Simulation summary

scheelite-type calcium selenate; G0W0@r²SCAN; theoretical difference between the direct and fundamental G0W0 band gaps without excitonic effects 0.03 eV
CdAlSbSe (R3m); G0W0@r²SCAN; theoretical difference between the direct and fundamental G0W0 band gaps without excitonic effects 0.00 eV
LiGe2N3 (Cmc21, orthorhombic); G0W0@r²SCAN; theoretical difference between the direct and fundamental G0W0 band gaps without excitonic effects 0.00 eV
lithium metasilicate (Cmc21, orthorhombic); G0W0@r²SCAN; theoretical difference between the direct and fundamental G0W0 band gaps without excitonic effects 0.36 eV